DFT results

Formula & Case & Method & Remark & Result \\
\hline
S_Si defect 5.1 Å beneath the Si/Ti-terminated (0001) surface of Ti$_5$Si$_3$ & - & r2SCAN+rVV10 on rescaled rev-vdW-DF2 geometries & the same calculation in rev-vdW-DF2 missed its lab check on pure metals; the slab may have a lower magnetic state; not fully relaxed & substitution energy (S taken from gaseous H2S minus H2, Si returned to solid Si) -0.75 eV \\
I in place of one Ti atom 5.1 Å below the Si/Ti-terminated TiSi(210) surface & axes b < c < a & r2SCAN+rVV10 on rescaled rev-vdW-DF2 geometries & the same calculation in rev-vdW-DF2 missed its lab check on pure metals & substitution energy (I taken from gaseous HI minus ½ H2, Ti returned to solid Ti) 6.90 eV \\